First-principles data

At the r²SCAN+rVV10 level, C10H7Br5O [P-1, #2] shows an average volume of carbon atoms by Bader partitioning of 8.8 Å³, an average volume of hydrogen atoms by Bader partitioning of 6.7 Å³, an average volume of oxygen atoms by Bader partitioning of 14.0 Å³ and an average volume of bromine atoms by Bader partitioning of 34.0 Å³. At the r²SCAN+rVV10 level, Sr3NI3 [C2/m] shows an average volume of strontium atoms by Bader partitioning of 21.5 Å³, an average volume of nitrogen atoms by Bader partitioning of 24.0 Å³ and an average volume of iodine atoms by Bader partitioning of 53.1 Å³. At the r2SCAN level, Ag5 Cu2 La4 [P2/m, #10] shows an average volume of lanthanum atoms by Bader partitioning of 24.0 Å³, an average volume of copper atoms by Bader partitioning of 19.9 Å³ and an average volume of silver atoms by Bader partitioning of 27.1 Å³. According to r2SCAN, P2 Pd7 Sc1 [I4/mmm, #139] has an average volume of scandium atoms by Bader partitioning of 10.0 Å³, an average volume of palladium atoms by Bader partitioning of 16.8 Å³ and an average volume of phosphorus atoms by Bader partitioning of 12.9 Å³. According to r²SCAN+rVV10, C9H4OF4 [P1, #1] has an average volume of carbon atoms by Bader partitioning of 9.5 Å³, an average volume of hydrogen atoms by Bader partitioning of 5.8 Å³, an average volume of oxygen atoms by Bader partitioning of 13.5 Å³ and an average volume of fluorine atoms by Bader partitioning of 14.8 Å³. At the r2SCAN level, Cr2 Ir1 [Fd-3m, #227] shows an average volume of chromium atoms by Bader partitioning of 9.3 Å³ and an average volume of iridium atoms by Bader partitioning of 17.8 Å³. At the r2SCAN level, P2 Pt1 Ti2 [P6_3/mmc, #194] shows an average volume of titanium atoms by Bader partitioning of 10.4 Å³, an average volume of platinum atoms by Bader partitioning of 19.3 Å³ and an average volume of phosphorus atoms by Bader partitioning of 19.3 Å³. At the r2SCAN level, Ba1 Pd3 Zn9 [C2/m, #12] shows an average volume of barium atoms by Bader partitioning of 23.9 Å³, an average volume of palladium atoms by Bader partitioning of 18.8 Å³ and an average volume of zinc atoms by Bader partitioning of 15.3 Å³. According to r2SCAN, Tb2Co3Ga9 [Cmcm] has an average volume of terbium atoms by Bader partitioning of 16.3 Å³, an average volume of cobalt atoms by Bader partitioning of 14.2 Å³ and an average volume of gallium atoms by Bader partitioning of 15.6 Å³. At the r2SCAN level, Au3 In1 Sb1 [Cmcm, #63] shows an average volume of gold atoms by Bader partitioning of 24.9 Å³, an average volume of indium atoms by Bader partitioning of 19.2 Å³ and an average volume of antimony atoms by Bader partitioning of 24.9 Å³. At the r²SCAN+rVV10 level, Ge1 Te4 Ti1 [Cmc2_1, #36] shows an average volume of titanium atoms by Bader partitioning of 11.1 Å³, an average volume of germanium atoms by Bader partitioning of 18.9 Å³ and an average volume of tellurium atoms by Bader partitioning of 34.9 Å³. At the r²SCAN+rVV10 level, I2 La1 O2 U1 [P4mm, #99] shows an average volume of lanthanum atoms by Bader partitioning of 19.8 Å³, an average volume of uranium atoms by Bader partitioning of 20.9 Å³, an average volume of oxygen atoms by Bader partitioning of 12.8 Å³ and an average volume of iodine atoms by Bader partitioning of 43.6 Å³. According to r2SCAN, Ge3 Mg4 Si1 Sr2 [P-4m2, #115] has an average volume of strontium atoms by Bader partitioning of 20.8 Å³, an average volume of magnesium atoms by Bader partitioning of 7.2 Å³, an average volume of germanium atoms by Bader partitioning of 42.5 Å³ and an average volume of silicon atoms by Bader partitioning of 34.5 Å³. According to r2SCAN, Ca3 Cu4 Ga2 [C2/m, #12] has an average volume of calcium atoms by Bader partitioning of 15.1 Å³, an average volume of copper atoms by Bader partitioning of 20.8 Å³ and an average volume of gallium atoms by Bader partitioning of 24.8 Å³. According to r²SCAN+U, O6 Ta1 Ti1 V1 [P4_2nm, #102] has an average volume of titanium atoms by Bader partitioning of 6.8 Å³, an average volume of tantalum atoms by Bader partitioning of 8.9 Å³, an average volume of vanadium atoms by Bader partitioning of 7.9 Å³ and an average volume of oxygen atoms by Bader partitioning of 12.4 Å³. At the r2SCAN level, O6 Rh1 Sr2 Zr1 [P-1, #2] shows an average volume of strontium atoms by Bader partitioning of 16.1 Å³, an average volume of rhodium atoms by Bader partitioning of 10.5 Å³, an average volume of zirconium atoms by Bader partitioning of 9.7 Å³ and an average volume of oxygen atoms by Bader partitioning of 12.8 Å³. At the r2SCAN level, Ac1 Cs1 O7 Ta2 [P4/mmm, #123] shows an average volume of cesium atoms by Bader partitioning of 34.6 Å³, an average volume of actinium atoms by Bader partitioning of 19.4 Å³, an average volume of tantalum atoms by Bader partitioning of 9.5 Å³ and an average volume of oxygen atoms by Bader partitioning of 14.8 Å³. According to r2SCAN, Ca1 Mg1 Ni1 [P-62m, #189] has an average volume of calcium atoms by Bader partitioning of 14.9 Å³, an average volume of magnesium atoms by Bader partitioning of 10.1 Å³ and an average volume of nickel atoms by Bader partitioning of 37.7 Å³. According to r²SCAN+rVV10, Ge3 Sn1 Te4 [Pmn2_1, #31] has an average volume of tin atoms by Bader partitioning of 24.3 Å³, an average volume of germanium atoms by Bader partitioning of 21.6 Å³ and an average volume of tellurium atoms by Bader partitioning of 34.8 Å³. According to r2SCAN, Au4 Cu2 Zn3 [C2/m, #12] has an average volume of copper atoms by Bader partitioning of 11.9 Å³, an average volume of gold atoms by Bader partitioning of 19.0 Å³ and an average volume of zinc atoms by Bader partitioning of 11.6 Å³. At the r2SCAN level, USn3 [Pm-3m] shows an average volume of uranium atoms by Bader partitioning of 23.1 Å³ and an average volume of tin atoms by Bader partitioning of 26.3 Å³. According to r2SCAN, O13 Te2 W2 Y2 [P-1, #2] has an average volume of yttrium atoms by Bader partitioning of 12.3 Å³, an average volume of tungsten atoms by Bader partitioning of 9.2 Å³, an average volume of tellurium atoms by Bader partitioning of 16.9 Å³ and an average volume of oxygen atoms by Bader partitioning of 13.4 Å³. According to r2SCAN, Ac1 N1 P1 Ru1 [P4/nmm, #129] has an average volume of actinium atoms by Bader partitioning of 22.9 Å³, an average volume of ruthenium atoms by Bader partitioning of 16.3 Å³, an average volume of phosphorus atoms by Bader partitioning of 11.9 Å³ and an average volume of nitrogen atoms by Bader partitioning of 16.2 Å³. At the r2SCAN level, SrCuIn5 [P4/mmm] shows an average volume of strontium atoms by Bader partitioning of 18.6 Å³, an average volume of copper atoms by Bader partitioning of 17.3 Å³ and an average volume of indium atoms by Bader partitioning of 27.6 Å³. At the r2SCAN level, lukkulaisvaaraite (Ag2Pd14Te9) shows an average volume of silver atoms by Bader partitioning of 17.2 Å³, an average volume of palladium atoms by Bader partitioning of 17.6 Å³ and an average volume of tellurium atoms by Bader partitioning of 23.0 Å³. At the r2SCAN level, CeCu2In [Fm-3m] shows an average volume of cerium atoms by Bader partitioning of 19.9 Å³, an average volume of copper atoms by Bader partitioning of 17.3 Å³ and an average volume of indium atoms by Bader partitioning of 22.1 Å³. At the r2SCAN level, Ge2 N2 O1 [Cmc2_1, #36] shows an average volume of germanium atoms by Bader partitioning of 8.5 Å³, an average volume of oxygen atoms by Bader partitioning of 15.7 Å³ and an average volume of nitrogen atoms by Bader partitioning of 16.4 Å³. At the r²SCAN+rVV10 level, Ge2 Pa1 Rb3 Te6 [C2/m, #12] shows an average volume of rubidium atoms by Bader partitioning of 30.0 Å³, an average volume of protactinium atoms by Bader partitioning of 22.6 Å³, an average volume of germanium atoms by Bader partitioning of 20.9 Å³ and an average volume of tellurium atoms by Bader partitioning of 45.6 Å³. According to r2SCAN, Ag4 Li3 Zn2 [P-3m1, #164] has an average volume of lithium atoms by Bader partitioning of 3.5 Å³, an average volume of silver atoms by Bader partitioning of 23.5 Å³ and an average volume of zinc atoms by Bader partitioning of 16.8 Å³. According to r2SCAN, Ga2 Rh5 Y3 [P4/mbm, #127] has an average volume of yttrium atoms by Bader partitioning of 14.6 Å³, an average volume of rhodium atoms by Bader partitioning of 21.9 Å³ and an average volume of gallium atoms by Bader partitioning of 12.4 Å³. At the r2SCAN level, MnRh2Se4 [Fd-3m] shows an average volume of manganese atoms by Bader partitioning of 15.9 Å³, an average volume of rhodium atoms by Bader partitioning of 15.5 Å³ and an average volume of selenium atoms by Bader partitioning of 24.6 Å³. At the r2SCAN level, Ag2 F8 Ga1 Pb1 [P2/m, #10] shows an average volume of silver atoms by Bader partitioning of 17.6 Å³, an average volume of lead atoms by Bader partitioning of 21.5 Å³, an average volume of gallium atoms by Bader partitioning of 6.6 Å³ and an average volume of fluorine atoms by Bader partitioning of 13.7 Å³.